Compound & System & Theory & Remark & Result \\
\hline
Al_In with added H near the a-Al2O3/a-In3GaZn2O8 interface & in the amorphous Al2O3, 0.1 Å away from interface 1 & HISS & one site in one model; one charge is only metastable; the glass itself may hold the carrier; includes a wider rearrangement of the stack; the same calculation in HSE06 missed its lab check & thermodynamic transition level ε(+1/-1) relative to the valence band maximum of amorphous In3GaZn2O8 4.03 eV \\
interstitial H near the a-HfO2/a-In3GaZn2O8 interface & on the a-HfO2 side, 0.1 Å from interface 2, bonds: 1 O at charge +1, 1 Hf and 1 In at charge -1 & HISS & one site in one model; one charge is only metastable; the same calculation in HSE06 missed its lab check & thermodynamic transition level ε(+1/0) relative to the valence band maximum of amorphous In3GaZn2O8 5.97 eV \\